First-principles data

Within DFT (r2SCAN), the (001) surface of SrMg4Ga2 [Cmmm] (ending in half a plane of SrMg2 over Mg2Ga2) is found to have a mean in-plane tensile surface stress of -0.1 N/m.